Computed values

compound	case	theory	remark	result
shorted capacitor of wurtzite Al0.67Sc0.33N (0001) on Pt(111) and under Hf-ended HfN(111)	8 cation planes thick, ordered alloy with zigzag chains of the rarer cation, fcc Pt and rock-salt HfN strained to fit the film, abrupt single-domain model, at the bottom electrode	TASK on r2SCAN+rVV10 geometries	the same calculation in r2SCAN+rVV10 missed its lab check; includes any change in the interface's bonding	electron barrier change ΔΦn upon polarization switching (away from the electrode minus toward it) -0.63 eV
amorphous 2:1:2 indium-gallium-zinc oxide	Zn atom (bonded to 4 O; 2.41 Å from the defect) at an O vacancy holding one H (charge +1; as H on metal; the missing O was bonded to 1 In, 1 Ga and 1 Zn; nearest metals Ga at 1.7 Å, In at 2.3 Å, Zn at 2.4 Å, In at 3.3 Å and Zn at 3.3 Å)	HSE06 on r2SCAN geometries	such values missed their lab check; a learned potential made the glass	⁶⁷Zn quadrupolar coupling constant C_Q 23.6 MHz